DFT results

formula  symmetry  functional  N(E) within ~0.4 eV of EF [states/eV per atom]
Ag2In  Pnma  DFT (LDA)  0.292